DFT results

Compound	Symmetry	Case	Method	Result
Cr1 K1 O8 S2	P-3, #147	-	HISS	calculated max. energy gap near E_F 6.321 eV; calculated E_gap (HOMO-LUMO) 6.321 eV; maximum site-projected spin moment 2.614 μ_B
Cd1 Co2 F6 (10-10)	P-31m, #162	thickness t = 17.9 Å	PBEsol	maximum site-projected spin moment 2.626 μ_B
Al1 Cu1 Y1	P-62m, #189	-	HSE03	mean density of states in a window of roughly ±0.4 eV centred on E_F 0.470 states/eV per atom
Au1 K1 Rb1 Sb1	P2_1/m, #11	neutral rubidium monovacancy (V_{Rb}), 32-atom host supercell	r2SCAN+D4	total magnetization of the cell 1 μ_B
As2 Au3 K1 Na2	R-3m, #166	-	PBEsol	ΔH_f -0.41 eV per atom
Ga1 Mo6 Si1	Pm-3, #200	aluminum on the silicon site (Al_{Si}), substituted fraction x = 1/4	r2SCAN	substitution energy E_sub 0.31 eV
Cl4 Cs3 K1	Cmmm, #65	neutral cesium monovacancy (V_{Cs}) (site 2 of 2), 32-atom cell, μ_i = μ_i(pure element)	PBEsol	energy of formation 5.25 eV
Hf2Ni2AlSb	I-42d	(010) surface, 10.5 Å film	PBEsol	electron work function 4.09 eV
Mg2ZnN2	C2/m	(100) surface, 4.6 Å film	HSE06	electron affinity (EA) 3.89 eV
Bi2 S3 Sb2 Te3	P2/m, #10	-	r2SCAN+D4	volume per atom 30.1 Å^3/atom
Ag1 Br3 Rb1	I4/m, #87	-	r2SCAN	unit-cell parameter a 7.573 Å; cell parameter along the c axis 10.94 Å; mass per unit volume 4.585 g/cc; avg. NN distance r_NN 2.826 Å; mean nearest-neighbour (NN) distance of rubidium for a coordination number of 12 3.816 Å
RhAuCuZn	F-43m	neutral Au-on-Cu antisite, 32-atom cell	r2SCAN	mean density of states in a window of roughly ±0.4 eV centred on E_F 0.286 states/eV per atom
Cu2 Fe1 Ni1 (110)	P4mm, #99	thickness t = 3.5 Å	r2SCAN	mean density of states in a window of roughly ±0.2 eV centred on E_F 0.664 states/eV per atom; spin polarisation near the Fermi level -54.49 %; maximum site-projected spin moment 3.178 μ_B
Hf1 S2 Se2 Sn1	C2, #5	chlorine on the sulfur site (Cl_{S}) (3-fold site), substituted fraction x = 1/8	HSE06	calculated max. energy gap near E_F 0.489 eV; calculated E_gap (HOMO-LUMO) 0.000 eV
EuGa2Al2	I4/mmm	(100) surface, 4.2 Å film	HSE06	mean density of states in a window of roughly ±0.2 eV centred on E_F 0.313 states/eV per atom; spin polarisation near the Fermi level 34.51 %; maximum site-projected spin moment 7.038 μ_B
As2 In3 P1	I-4m2, #119	-	r2SCAN	electron band mass 0.03 m_e
Ba4 Ca2 Sr1	R-3m, #166	-	LDA	mean density of states in a window of roughly ±0.4 eV centred on E_F 1.464 states/eV per atom
Sn2Si7C	R3m	-	r2SCAN	mean density of states in a window of roughly ±0.2 eV centred on E_F 0.097 states/eV per atom
Pt2 S4 Se2 Sn1	P3m1, #156	germanium on the tin site (Ge_{Sn}), substituted fraction x = 1/4	r2SCAN+D3(BJ)	calculated max. energy gap near E_F 0.447 eV; calculated E_gap (HOMO-LUMO) 0.447 eV
F6 Ga1 Nb1 (001)	Fm-3m, #225	thickness t = 9.0 Å	HSE06	IP 8.07 eV
NbSi4C5	P3m1	neutral Li interstitial, 70-atom cell	TPSS	mean density of states in a window of roughly ±0.4 eV centred on E_F 0.203 states/eV per atom
BeZnS2	-	(010) film, about 7 Å thick ({110} on the underlying cubic axes), with Te for the outermost S	HSE06	calculated direct band gap 2.932 eV
Ca2Au2Al	C2/c	(100) surface, 4.9 Å film	PET-OMat-S (machine-learned potential)	specific surface energy 0.62 J/m2
In1 N1 Sc1 Zr2	P4/mmm, #123	neutral interstitial oxygen (O_{i}), 30-atom host supercell	vdW-DF-cx	mean density of states in a window of roughly ±0.4 eV centred on E_F 0.604 states/eV per atom